DFT results

IrNb (P4/mmm, no. 123) was studied in GGA-PBEsol (remark: doubtful: it includes the strain energy of another functional's geometry), where its E_form equals -0.53 eV/atom.
layered perovskite F₄MnRb₂ (+1.5% equibiaxial strain in (001), other strain components zero) was studied in PET-OMat-S (machine-learned potential), where its strain energy E_s equals 2.277 meV/atom and its mean biaxial stress (tension positive) equals 1.253 GPa.
ordered MoGe₀.₅Si₁.₅ (Amm2, no. 38) (using the Ta₂GeSi₃ cell parameters) was studied in PW91, where its density of states within about 0.2 eV of the Fermi energy equals 0.146 states/eV per atom.
CaBeS4 (P21/c) was studied in HSE06@PBE, where its calculated min. direct gap equals 3.163 eV.